Simulation summary

HSE06@PBE predicts that ZnTe [P6<sub>3</sub>mc, #186] has a calculated E<sub>g</sub> of 2.23 eV. In experiments on ZnTe (phase not stated), the band gap is 2.26 eV (300 K, direct; zincblende and wurtzite not distinguished).